formula; symmetry; theory; remark; energy of mixing from MgHg3O4 and MgHg3S4 in the P3m1 structure [meV/atom]
MgHg3SO3; P3m1; PW91; doubtful: it includes the strain energy of another functional's geometry; 124.0
ordered Mg₀.₅Hg₁.₅SO; P3m1, No. 156; DFT-PBEsol; doubtful: the cell and its end members may not have kept one structure; 65.88